Within r²SCAN, orthorhombic CoB in No. 62 is found to have an elastic Debye temperature of 781.5 K. Experiment gives CoB (Pnma) a Debye temperature of 696 K (calorimetric, low-temperature specific heat).
Within HSE, orthorhombic Sb4N6S in No. 58 is found to have an elastic Debye temperature of 263.3 K.
Within GGA-PBEsol, Mg3Y2LuN3O3 in C2/m (on the lattice of Mg3LuSc2N3O3) is found to have an elastic Debye temperature of 726.9 K.
Within PET-MAD-S 1.6 (machine-learned potential), tetragonal PtPd2Sn in No. 123 is found to have an elastic Debye temperature of 266.4 K.
orthorhombic La2NiP in No. 62 was studied in r²SCAN, where its elastic Debye temperature equals 256.3 K.
tetragonal BeCd4Te5 in No. 82 was studied in GGA-PBEsol, where its elastic Debye temperature equals 183.2 K.
Within r²SCAN, monoclinic IrAuS4 in No. 10 is found to have an elastic Debye temperature of 316.6 K.
tetragonal Au2Ag3 in No. 139 was studied in SevenNet-l3i5 (machine-learned potential), where its elastic Debye temperature equals 158.6 K.
monoclinic PbCuF4 in No. 12 was studied in GGA-PBEsol, where its elastic Debye temperature equals 240.6 K.
Within GGA-PBEsol, orthorhombic Ni4SiGe in No. 31 is found to have an elastic Debye temperature of 403.4 K.
cubic FeIr2Ga in No. 225 (at 6 GPa) was studied in r²SCAN (remark: doubtful), where its elastic Debye temperature equals 332.9 K.
Within HSE, orthorhombic Hf4IrZn3 in No. 47 is found to have an elastic Debye temperature of 263.8 K.
cubic TiTaFePt in No. 216 was studied in r²SCAN, where its elastic Debye temperature equals 267.3 K.
Within LDA, tetragonal LiCd2GaSe4 in No. 82 is found to have an elastic Debye temperature of 206.4 K.
orthorhombic SrCa3Rh2Ag2N2 in No. 69 was studied in GGA-PBEsol, where its elastic Debye temperature equals 333.3 K.
Within r²SCAN, rhombohedral BaRa2In3Si3H3 in No. 146 is found to have an elastic Debye temperature of 270.7 K.
orthorhombic RhInCu2 in No. 25 was studied in r²SCAN, where its elastic Debye temperature equals 313.9 K.
Within GGA-PBEsol, monoclinic CsHSb2MoO9 in No. 14 is found to have an elastic Debye temperature of 247.8 K.
Within r²SCAN, Hg2Mg5S7 in I-4m2 is found to have an elastic Debye temperature of 261.5 K.
Within GGA-PBEsol, AgRhSi2 in P21/m is found to have an elastic Debye temperature of 267.0 K.
rhombohedral In2O6BrCl in No. 160 was studied in GGA-PBEsol, where its elastic Debye temperature equals 182.2 K.
Na2GeMoN4 in I-4 was studied in r²SCAN, where its elastic Debye temperature equals 449.0 K.
Within r²SCAN, monoclinic V2Au in No. 12 is found to have an elastic Debye temperature of 316.6 K.
RuSb4 in C2221 was studied in LDA, where its elastic Debye temperature equals 291.8 K.
Within GGA-PBEsol, cubic TiRhCoTl in No. 216 is found to have an elastic Debye temperature of 268.2 K.
B2 RhFe (fixed RhGa cell) was studied in GGA-PBEsol, where its elastic Debye temperature equals 393.6 K.
TaAgGa2 in P4/mmm was studied in r²SCAN, where its elastic Debye temperature equals 299.7 K.
tetragonal Cs5AuO2Te in No. 123 was studied in GGA-PBEsol, where its elastic Debye temperature equals 128.1 K.
Within LDA, orthorhombic V2In in No. 63 is found to have an elastic Debye temperature of 388.3 K.
Within GGA-PBEsol, monoclinic Au2CdSiSe3Te in No. 8 (at 0.5 GPa) is found to have an elastic Debye temperature of 161.2 K.
orthorhombic PdNi5B2 in No. 71 was studied in r²SCAN, where its elastic Debye temperature equals 453.9 K.
Within GFN1-xTB (tight binding), PbGeSi4N8 in Pm is found to have an elastic Debye temperature of 504.0 K.